LiFeV(PO4)2(OH)2 (P1)
functional: r2SCAN+U
b-axis electron effective mass: 0.92 m0
effective electron mass at 16° to the c direction: 34 m0

CrKP2S2Se5 (C2)
functional: r2SCAN+rVV10
CB effective mass me* at 17° from the a* direction: 1.4 m0
b-axis electron effective mass: 1.5 m0
effective electron mass at 17° to the c direction: 8.9 m0

Tl2OsO2F4 (C2/m)
functional: r²SCAN
b-axis electron effective mass: 1.0 m0
conduction-band effective mass along the [101] axis: 1.6 m0
effective electron mass at 25° to the c direction: 17 m0

CsRuP2O7 (C2)
functional: r²SCAN
CB effective mass me* at 7° from the a* direction: 12 m0
b-axis electron effective mass: 32 m0

C8H6O4 (P21/c)
functional: r2SCAN+rVV10
effective electron mass at 2° to the c direction: 1.8 m0
CB effective mass me* at 2° from the a* direction: 2.9 m0
b-axis electron effective mass: 3.1 m0

IrK4O4 (C2/m)
functional: r²SCAN
electron effective mass at 22° from the normal to the ab plane: 12 m0
b-axis electron effective mass: 25 m0

CeNa3Pr2S6 (C2/m)
functional: r2SCAN+rVV10
electron effective mass at 4° from the normal to the ab plane: 0.67 m0
electron effective mass perpendicular to that direction: 0.62 m0

O7Pu2Rb (Imma)
functional: r²SCAN
b-axis electron effective mass: 1.3 m0
effective electron mass in the c direction: 7.1 m0
electron mass parallel to the a-axis: 18 m0

C14H18N2O3S (P-1)
functional: r2SCAN+rVV10
electron m* at 5° relative to [110]: 2.9 m0
electron m* at 2° relative to [1−10]: 44 m0

C7H4Ag3O5P (P21/c)
functional: r2SCAN+rVV10
me* (4° from [100]): 0.90 m0
b-axis electron effective mass: 1.3 m0
electron effective mass at 4° from the normal to the ab plane: 1.5 m0

NH4VP2O7 (P21/c)
functional: r2SCAN+U
effective electron mass in the c direction: 4.9 m0
b-axis electron effective mass: 8.7 m0

F2K5O4Sb (Amm2)
functional: r²SCAN
b-axis electron effective mass: 0.58 m0
effective electron mass in the c direction: 0.62 m0
electron mass parallel to the a-axis: 0.70 m0

HLuS (P-6m2)
functional: r²SCAN
electron effective mass in the ab plane: 0.24 m0
effective electron mass in the c direction: 0.55 m0

ClFO2 (Cc)
functional: r2SCAN+rVV10
effective electron mass in the c direction: 2.1 m0
b-axis electron effective mass: 15 m0

F8H2K2Pd (P21/c)
functional: r²SCAN
b-axis electron effective mass: 9.6 m0
effective electron mass in the c direction: 10 m0

CdF8Li2Zr (I-4)
functional: r²SCAN
electron effective mass in the ab plane: 9.5 m0
effective electron mass in the c direction: 6.3 m0